Computed values

Formula & Case & Theory & Remark & Result \\
\hline
bare WC(0001), ending in W & reaction C4H12NSi* → CH3* + C3H9NSi* at a full inhibitor layer of (dimethylamino)trimethylsilane (bound by SiMe3(NMe2) → SiC4H12N* + CH3*; 1.1 per nm²), 0.88 nm² cell & optB88-vdW//r²SCAN+rVV10 & r2SCAN+rVV10 missed its lab check on layers' densities and losses & activation barrier 0.87 eV \\
bare copper(111) & reaction 2 PC8H18O3* → PC8H18O2* + PC8H17O3* + HO* at a full inhibitor layer of octylphosphonic acid (bound by OctPO3H2 → PC8H18O3* + ½ H2; 5.4 per nm²), 1.48 nm² cell & r²SCAN+rVV10 & this method missed its lab check on layers' densities and losses; a lower path may exist; other bonds change too & activation barrier 2.62 eV \\
α-cristobalite SiO2(101) with 4.9 Si-H per nm² & reaction Si-H* + Ru(PhEt)(Et-chd) → Si-Ru(PhEt)(Et-chd·H)* (Ru(PhEt)(Et-chd) = (1-ethyl-1,4-cyclohexadiene)(ethylbenzene)ruthenium), 1.63 nm² cell & HSE06-D3(BJ)//r²SCAN+rVV10 & r2SCAN+rVV10 missed its lab check on barriers; a lower path may exist & activation barrier relative to the adsorbed state 1.71 eV; TS energy relative to separated reactants 0.88 eV \\
OH/H-terminated Si(100)-(2×1) (one of each per dimer, all OH on the same side of the dimer row) & reaction Si-H* + MoCl5 → Si-Cl* + MoHCl4 at a full inhibitor layer of (dimethylamino)trimethylsilane (bound by SiMe3(NMe2) + H* → SiC3H9* + C2H7N; 3.4 per nm²), less one molecule per cell,, 1.18 nm² cell & optB88-vdW//r²SCAN+rVV10 & not checked against measurements; an electron may have moved between the precursor and the surface; an unconfirmed saddle & activation barrier relative to the adsorbed state 1.54 eV \\
pristine C54-TiSi$_2$(001) & reaction C4H7O* + H2O → butanal + OH* at a full inhibitor layer of butanal (bound by butanal → C4H7O* + H*; 3.8 per nm²), 1.57 nm² cell & r²SCAN+rVV10 & this method missed its lab check on layers' densities and losses; the saddle covers only part of the step; the slab has a lower form & activation barrier relative to the adsorbed state 0.16 eV; TS energy relative to separated reactants -0.36 eV \\
β-Si3N4(0001) with 6.0 OH and 6.0 NH per nm², carrying the product of O-H* + Ru(PhEt)(Et-chd) → O-Ru(PhEt)(Et-chd·H)* & reaction Ru(PhEt)(Et-chd·H)* + H2 → RuH(PhEt)* + Et-chd·H2, 1.50 nm² cell & optB88-vdW//r²SCAN+rVV10 & not checked against measurements; a lower path may exist; the slab has a lower form & activation barrier relative to the adsorbed state 0.77 eV; TS energy relative to separated reactants 0.63 eV \\
TiN(111), with a full layer of O in the places of the next N, and H on one O in three, carrying the product of Ru(chd)(CO)3 → Ru(chd)(CO)2* + CO & reaction Ru(chd)(CO)2* + H2 → Ru(chd)(CO)2(H2) (which leaves the surface), 0.93 nm² cell & optB88-vdW//r²SCAN+rVV10 & not checked against measurements & activation barrier relative to the adsorbed state 0.53 eV; TS energy relative to separated reactants 0.38 eV; ΔE$_r$ for forming the adsorbed products from the non-interacting reactants -0.10 eV; reaction energy from the separated reactants to the separated products 0.79 eV; gaseous product desorption energy 0.89 eV \\
($\bar{1}$11) facet of monoclinic HfO$_2$ bearing 2.3 terminal and 2.3 bridging hydroxyl (OH) groups per square nanometer & reaction Ru(dmbd)(CO)3 → RuC9H10O3* (in which the surface's O-H bond parts; Ru(dmbd)(CO)3 = tricarbonyl(2,3-dimethylbutadiene)ruthenium), 1.31 nm² cell & HSE06-D3(BJ)//r²SCAN+rVV10 & r2SCAN+rVV10 missed its lab check on barriers & activation barrier relative to the adsorbed state 0.89 eV; TS energy relative to separated reactants -0.24 eV \\
disordered RuO2 layer on Ru(0001), with 3.8 OH per nm² (a model of ruthenium's native oxide) & reaction O-H* + Mo(NMe2)4 → O-Mo(NMe2)3* + HNMe2 (Mo(NMe2)4 = tetrakis(dimethylamido)molybdenum), 1.57 nm² cell & rev-vdW-DF2//r²SCAN+rVV10 & r2SCAN+rVV10 missed its lab check on barriers; a lower path may exist; includes a change of the surface's moments; includes a rearrangement of the surface; its electronic state is in doubt; one patch of a glass that a learned potential made & activation barrier relative to the adsorbed state -0.10 eV \\
Si$_{0.5}$Ge$_{0.5}$(100)-(2×1) slab with one H adsorbed on each atom of the surface dimers & reaction Ge-H* + SiCl4 → Ge-Cl* + SiHCl3, 1.22 nm² cell & rev-vdW-DF2//r²SCAN+rVV10 & r2SCAN+rVV10 missed its lab check on barriers; one random arrangement of the alloy & activation barrier relative to the adsorbed state 1.36 eV; TS energy relative to separated reactants 1.06 eV \\
hydroxylated monoclinic ZrO$_2$($\bar{1}$11) (4.5 bridging OH per nm²) bearing the product of O-H* + MoOCl$_4$ → O-MoOCl$_3$* + HCl & reaction MoOCl3* + H2 → MoHOCl2* + HCl, 1.33 nm² cell & ωB97M-V//r²SCAN+rVV10 & not checked against measurements & activation barrier relative to the adsorbed state 1.41 eV; TS energy relative to separated reactants 1.21 eV; ΔE$_r$ for forming the adsorbed products from the non-interacting reactants 0.85 eV; reaction energy from the separated reactants to the separated products 0.93 eV; gaseous product desorption energy 0.08 eV \\
Cu2O(100) with 5.6 bridging OH per nm² (a model of copper's native oxide), carrying the product of O-H* + Mo(NtBu)2(NMe2)2 → O-Mo(NtBu)2(NMe2)* + HNMe2 & reaction Mo(NtBu)2(NMe2)* + H2 → MoH(NtBu)2* + HNMe2, 1.43 nm² cell & r²SCAN+rVV10 & not checked against measurements; a higher saddle may lie on the way; an approximate top, which may be no true saddle & activation barrier relative to the adsorbed state 0.81 eV; TS energy relative to separated reactants 0.71 eV \\
bare molybdenum(110) & reaction C12H28NSi* → CH2* + C11H26NSi* at a full inhibitor layer of (dimethylamino)dimethyl(octyl)silane (bound by SiMe2(nOct)(NMe2) → SiC12H28N* + ½ H2; 2.6 per nm²), 1.54 nm² cell & rev-vdW-DF2//r²SCAN+rVV10 & r2SCAN+rVV10 missed its lab check on layers' densities and losses; an unconfirmed saddle & activation barrier 0.82 eV \\
bare rhodium(111) & reaction Hf(NMe2)4 → C8H23HfN4* + H* (by C-H scission; Hf(NMe2)4 = tetrakis(dimethylamido)hafnium), 0.99 nm² cell & optB88-vdW//r²SCAN+rVV10 & r2SCAN+rVV10 missed its lab check on barriers; crowded by its periodic images; its electronic state is in doubt; r2SCAN+rVV10's magnetism here may be an artefact & activation barrier relative to the adsorbed state 0.53 eV; TS energy relative to separated reactants -2.80 eV \\
bare cubic TaN(100), distorted & reaction Ru(C6H6)(chd) → C12H13Ru* + H* (by C-H scission, on the surface's metal atoms; Ru(C6H6)(chd) = (benzene)(1,3-cyclohexadiene)ruthenium), 1.54 nm² cell & r²SCAN+rVV10 & this method missed its lab check on barriers; a higher saddle may lie on the way; a lower path may exist; a structure isn't fully relaxed; crowded by its periodic images; the adsorbed molecule has a nearly broken bond; the ideal slab's distortion is peculiar to this cell & activation barrier relative to the adsorbed state 1.85 eV \\
w-CoO(0001) with a bridging OH density of 5.7 × 10¹⁴ cm⁻² (Co native oxide model) & reaction C3H9OSi* + H2O → C3H10OSi + OH* at a full inhibitor layer of (dimethylamino)trimethylsilane (bound by SiMe3(NMe2) + H* → SiC3H9* + C2H7N; 2.8 per nm²), 1.40 nm² cell & r²SCAN+rVV10 & this method missed its lab check on layers' densities and losses; a higher saddle may lie on the way; includes a rearrangement of the surface; the saddle may be that of another motion; the top comes before the co-reactant splits & activation barrier relative to the adsorbed state 0.72 eV \\
bare ruthenium(0001) & reaction SiC4H10* + SiC4H9* + H* → Si2C4H11* + C4H9* at a full inhibitor layer of butylsilane (bound by SiH3(nBu) → SiC4H10* + H2; 6.3 per nm²), 1.57 nm² cell & optB88-vdW//r²SCAN+rVV10 & r2SCAN+rVV10 missed its lab check on layers' densities and losses & activation barrier 2.40 eV \\
Ge(100)-p(2×2) (bare surface, buckled dimers) & reaction Si3H8 → SiH2(SiH3)* + SiH3*, 1.28 nm² cell & optB88-vdW//r²SCAN+rVV10 & r2SCAN+rVV10 missed its lab check on barriers; a lower path may exist & activation barrier relative to the adsorbed state 0.93 eV; TS energy relative to separated reactants 0.25 eV \\
bare β-Mo2N(001) & reaction Hf(NMe2)4 → Hf(NMe2)3* + NMe2* (Hf(NMe2)4 = tetrakis(dimethylamido)hafnium), 1.44 nm² cell & RPBE//r²SCAN+rVV10 & r2SCAN+rVV10 missed its lab check on barriers; its electronic state is in doubt; r2SCAN+rVV10's magnetism here may be an artefact; the saddle may be that of another motion; the slab has a lower form & activation barrier relative to the adsorbed state 0.72 eV; TS energy relative to separated reactants 0.71 eV \\
bare cobalt(0001) & reaction Ru(EtCp)2 → Ru(EtCp)* + EtCp* (Ru(EtCp)2 = bis(ethylcyclopentadienyl)ruthenium) at a full inhibitor layer of bis(dimethylamino)dimethylsilane (bound by SiMe2(NMe2)2 → SiC6H17N2* + ½ H2; 0.7 per nm²), 1.47 nm² cell & optB88-vdW//r²SCAN+rVV10 & not checked against measurements; from a constrained structure, not a true saddle; the inhibitors move aside, over an unknown barrier & activation barrier relative to the adsorbed state 0.61 eV \\
amorphous MoO$_3$ slab with a surface OH density of 4.1 per nm², modeling the native oxide on molybdenum & reaction O-H* + HfCl4 → O-HfCl3* + HCl at a full inhibitor layer of ethanol (bound by EtOH + OH* → C2H5O* + H2O; 3.4 per nm²), 1.46 nm² cell & ωB97M-V//r²SCAN+rVV10 & not checked against measurements; from a constrained structure, not a true saddle; its electronic state is in doubt; one patch of a glass that a learned potential made & activation barrier relative to the adsorbed state 1.04 eV \\
MoCl$_5$-reacted amorphous WO$_3$ (4.1 OH/nm², tungsten native-oxide model), i.e. after O-H* + MoCl$_5$ → O-MoCl$_4$* + HCl & reaction MoCl4* + H2 → MoHCl3* + HCl, 1.46 nm² cell & r²SCAN+rVV10 & not checked against measurements; one patch of a glass that a learned potential made; the precursor's own reaction is doubtful & activation barrier relative to the adsorbed state 0.96 eV; TS energy relative to separated reactants 0.93 eV; ΔE$_r$ for forming the adsorbed products from the non-interacting reactants 0.77 eV; reaction energy from the separated reactants to the separated products 0.92 eV; gaseous product desorption energy 0.15 eV \\
pristine amorphous Al$_2$O$_3$ & reaction RuCp2 → Ru(C5H5)* + C5H5* (RuCp2 = bis(cyclopentadienyl)ruthenium), 1.11 nm² cell & ωB97M-V//r²SCAN+rVV10 & r2SCAN+rVV10 missed its lab check on barriers; a lower path may exist; includes a rearrangement of the surface; one patch of a glass that a learned potential made & activation barrier relative to the adsorbed state 2.87 eV \\
bare W(110) & reaction Mo(C6H6)2 → Mo(C6H6)* + C6H6* at a full inhibitor layer of butanethiol (bound by BuSH → C4H9S* + ½ H2; 6.1 per nm²), 1.48 nm² cell & rev-vdW-DF2//r²SCAN+rVV10 & not checked against measurements; from a constrained structure, not a true saddle; the inhibitors move aside, over an unknown barrier & activation barrier relative to the adsorbed state 9.07 eV \\